Simulation summary

Ga2 In1 N2 Sb1 (Imm2); DFT (PBE); atomic volume 18 Å^3/atom
In1 Te3 Zr2 (P-3m1); PET-OMat-S (machine-learned potential); atomic volume 29 Å^3/atom
Mn5 O12 Sb1 V2 (C2/m); PBE+U; atomic volume 11 Å^3/atom
ZrVBi3Sb (Pnnm); DFT (PBE); atomic volume 25 Å^3/atom